Computed values

SevenNet-l3i5 (machine-learned potential) run on Ti2C (space group Pnma), (100) surface, 19.8 Å film finished: surface formation energy = 2.18 J m⁻²
HSE12s run on Zr4AsSeS4 (space group Cm) finished: computed band-gap energy = 0.00 eV
r²SCAN run on La3Ga2Ge4(010) slab (space group C2/m), t_film = 8.5 Å finished: average nearest-neighbor distance = 2.741 Å, extent of the slab's atomic coordinates along the surface normal = 6.999 Å, minimum interatomic distance = 2.472 Å
r²SCAN run on Ta2Mo(110) slab (space group I4/mmm), t_film = 6.8 Å finished: average nearest-neighbor distance = 2.719 Å, extent of the slab's atomic coordinates along the surface normal = 4.480 Å, minimum interatomic distance = 2.703 Å
PBEsol+DMFT run on Ti5V3O16 (space group P1) finished: highest long-lived on-site d-electron moment in the paramagnetic (PM) phase = 0.980 μB, max. instantaneous d moment = 1.564 μB
HSE12s run on Ti3Nb3Ge2Si (space group P-62m) finished: computed band-gap energy = 0.00 eV
PET-OMat-S (machine-learned potential) run on CaPt3P (space group I4mm) finished: G_VRH = 50.61 GPa, modulus of elasticity (Hill average) = 135.3 GPa, C11 = 188.8 GPa, C12 = 104.5 GPa, C13 = 106.9 GPa, C33 = 236.8 GPa
HSE run on TiGa6 (space group P6_3/mmc), Mg replacing Ti (Mg_Ti), 1 out of 6 finished: N(E) within ~0.4 eV of E_F = 0.302 states/eV per atom
SevenNet-l3i5 (machine-learned potential) run on SrPb2Te3 (space group P-3m1), (11-20) surface, 6.9 Å film finished: surface formation energy = 0.46 J m⁻²
LAK run on Mg2InAl3O8 (space group C2/m), neutral Al vacancy defect (v_Al) (4-fold site), 28-atom cell, chemical potentials of the pure elements (remark: doubtful: it includes the strain energy of another functional's geometry) finished: E_form = 12.64 eV
HISS run on Ba3Nb4O12 (space group Im-3m), Ca replacing Ba (Ca_Ba), 1 out of 6 (remark: doubtful) finished: N(E) within ~0.4 eV of E_F = 0.147 states/eV per atom
r2SCAN+SOC run on Au2Cu3In(10-10) slab (space group P-62m), t_film = 17.0 Å finished: WF = 4.83 eV
TM run on Mg2TaN3, (100)-oriented film, ~10 Å thick ({11-20} of the parent hexagonal lattice), outermost Mg replaced by Cd finished: EA = 3.37 eV
r²SCAN run on Co4Pt(110) slab (space group I4/m), t_film = 4.0 Å finished: WF = 4.13 eV
r²SCAN run on MnFe4Co (space group P3m1) finished: N(E) within ~0.2 eV of E_F = 1.205 states/eV per atom, G_VRH = 183.4 GPa, modulus of elasticity (Hill average) = 460.7 GPa, C11 = 570.3 GPa, C12 = 202.7 GPa, C13 = 164.2 GPa
HSE run on BeZnTe2(010) slab (space group Cm), t_film = 8.2 Å finished: VBM depth below vacuum = 5.78 eV
GW (G0W0@r2SCAN) run on CaAgAsO4 (space group I-4), neutral F interstitial (F_i), simulation box of 28 atoms finished: computed gap between the highest occupied and lowest unoccupied levels = 2.370 eV
vdW-DF-cx run on W2Mo3S10 (space group Cm) (remark: doubtful) finished: CBM effective mass = 0.66 m₀
MACE-MPA-0 (machine-learned potential) run on AgCd2GaSe4(100) slab (space group I-42m), t_film = 15.0 Å finished: surface formation energy = 0.46 J m⁻²
DFT-LDA run on In2Al2NP3(11-20) slab (space group P3m1), t_film = 9.6 Å finished: computed band-gap energy = 0.74 eV
r²SCAN run on NpAsS(100) slab (space group P4/nmm), t_film = 3.8 Å finished: WF = 4.95 eV
GGA-PBEsol run on Ba3Cu2Fe2O5Se2 (space group Fmmm), Zn substituting for Cu, 1 in 4 (remark: not the ground state; doubtful: it relaxed to a cell whose proportions differ from the given one's by over 8%) finished: substitutional energy = -0.37 eV
HSE run on SrCaAgBi (space group F-43m), neutral Bi on the Ca site (Bi_Ca), simulation box of 32 atoms (remark: doubtful: the k-mesh, or the interpolation on it, may be too coarse) finished: computed gap between the highest occupied and lowest unoccupied levels = 0.038 eV, net spin magnetisation per cell = 3 μB, largest local spin magnetic moment μ_spin = 0.237 μB
OFR2 run on Au2Sn2Sb (space group Cmc21), Pb substituting for Sn (next to 3 Au and 1 Sb), 1 in 12 finished: N(E) within ~0.4 eV of E_F = 0.406 states/eV per atom